| crystal | space group | method | occupation n_4p per Rb atom | occupied Rb 4p band center relative to the valence band maximum [eV] | occupation n_6d per Pu atom | occupation n_5f per Pu atom | occupied Pu 5f band center relative to the valence band maximum [eV] | occupation n_5p per I atom |
|---|---|---|---|---|---|---|---|---|
| Br4I2PuRb2 | C2/m | r2SCAN+U | 6.0 | -9.67 | 2.4 | 4.9 | -1.82 | 5.3 |